AlPt6Zn8 (R-3) | LDA (remark: doubtful: it includes the strain energy of another functional's geometry) | E_f: -0.37 eV atom⁻¹
(10-11) Nb6Ni7 μ phase surface, 8.2 Å film | r2SCAN | N(E) within ~0.2 eV of EF: 1.102 states/eV per atom